Simulation summary

tetragonal Y4ZnGe3 (space group P4/mmm, No. 123) | GGA-PBEsol | C33: 113.4 GPa | C44: 27.37 GPa | isotropic Poisson ratio (VRH): 0.339 | isotropic aggregate VP: 4.224 km s⁻¹ | aggregate shear-wave velocity VS: 2.087 km s⁻¹ | Debye temperature ΘD from the average sound velocity: 250.1 K
cubic ScPdNi4 (space group F-43m, No. 216), -3% uniaxial strain along [110] | GGA-PBEsol | lowest optical phonon frequency at Γ (imaginary shown as negative): 116.2 cm⁻¹
orthorhombic Rb3KI4 (space group Cmmm, No. 65), -3% biaxial strain in the (001) plane | r2SCAN meta-GGA | E_strained − E_unstrained: 6.030 meV atom⁻¹ | average of the two in-plane principal stresses (tension taken as positive): -0.694 GPa
orthorhombic Al2PSb (space group Pmc2_1, No. 26), at 6 GPa | PET-MAD-S 1.6 (machine-learned potential) | directionally averaged lattice thermal conductivity κL at room temperature: 26.96 W m⁻¹ K⁻¹ | κl,avg (300 K, no isotope scattering): 27.37 W m⁻¹ K⁻¹